rMS-RPBEl gives the (010) surface plane of monoclinic Ag$_2$HgGeS$_3$Se (Cm, monoclinic) (11.9 Å slab) (remark: doubtful: it includes the strain energy of another functional's geometry) a γ$_{surf}$ of 0.10 J/m2.
HISS predicts that the (100) surface of Cs2HgSnTe4 (I-42m) (9.0 Å film) has a VBM depth below vacuum of 5.86 eV.
PBEsol+DMFT gives the (0001) surface plane of hexagonal Co (P6/mmm, hexagonal) (6.4 Å slab) a largest long-lived d-shell local moment in the paramagnetic state of 1.103 μB, a maximum short-time (τ = 0) d-shell moment of 1.690 μB and a quasiparticle mass enhancement of 2.743.
DFT (r2SCAN) predicts that ScHfAg (Pnma) has an enthalpy of formation of -0.09 eV per atom.
DFT (r2SCAN) predicts that a neutral hafnium antisite on the germanium site (6-fold site) in monoclinic hafnium zirconium iron germanide Hf$_2$ZrFe$_4$Ge$_4$ (C2/m, monoclinic) (33-atom cell, chemical potentials of the pure elements) (remark: doubtful: the cells may differ in a second way, such as a distortion that only some of them made, so their differences needn't come from the stated change) has a formation enthalpy of 2.21 eV.
DFT (r2SCAN) predicts that the (11$\bar{2}$0) surface plane of rhombohedral Ir-Co-Ag-Al compound IrCo$_2$AgAl$_4$ (R$\bar{3}$m, rhombohedral) (4.2 Å slab) has a γ$_{surf}$ of 1.73 J/m2.
DFT (r2SCAN) predicts that Ge substituting for C (site 4 of 6) in Ta4NbV3C8 (Pmm2) (1 in 16) has a density of states within about 0.4 eV of the Fermi energy of 0.390 states/eV per atom.
DFT-PBEsol predicts that tetragonal lanthanum manganese iron silicide LaMnFeSi$_2$ (I$\bar{4}$m2, tetragonal) has a calculated E$_{gap}$ of 0.00 eV.